orthorhombic LaYGe3 (space group Cmcm) / PET-MAD-S 1.6 (machine-learned potential) / volume per atom 23.4 Å3/atom
BaSrW2O8 (space group I-4m2), (100) surface, 3.9 Å film / PBEsol / E_vac − E_CBM 2.46 eV